Calculated properties

Compound; Space group; System; Method; Calculated bandgap [eV]; measured
InGa3O6; Cm, No. 8; under an applied pressure of 3 GPa; HSE06@PBE; 3.45; (In0.25Ga0.75)2O3 (alloy): band gap 4.55 eV (film)